DFT results

According to r2SCAN+rVV10, scheelite-type CaMoO4(001) with a Cu(111) overlayer (remark: this method failed a lab check: a work of adhesion's change between two substrates) has a work of separation (WoS) of 0.56 J m⁻², a Wad (capped at 2γ_metal) of 0.56 J m⁻² and a wetting angle of 134 °.

At the r2SCAN+rVV10 level, a film of SrCaSn(100) on ZnSb2O6(101) shows a work of interfacial separation of 2.57 J m⁻², a minimum distance across the interface d_min of 2.06 angstrom and an interfacial dipole shift of -3.53 eV.

At the r2SCAN+rVV10 level, rock salt-type TiC(001) with an Au(001) overlayer shows a work of separation (WoS) of 2.15 J m⁻², a Wad (capped at 2γ_metal) of 2.15 J m⁻², a wetting angle of 57 ° and an interface distance d_int of 2.20 angstrom.

At the a dielectric-dependent hybrid+SOC level, BaSnO3/LaScO3 on Sr0.5Pb0.5HfO3(001) (remark: this method failed a lab check: barrier for electrons) shows an electron barrier from the first layer into the second layer of 3.369 eV.